First-principles data

| Formula | Symmetry | Case | Method | Calculated band gap [eV] |
|---|---|---|---|---|
| ordered Sn0.5Ge0.5O2 | Cmmm, No. 65 | - | DFT-HSE06 | 2.36 |
| Nb3VCN3 | Pmm2 | -1% uniaxial strain along [010] | DFT-r2SCAN | 0.00 |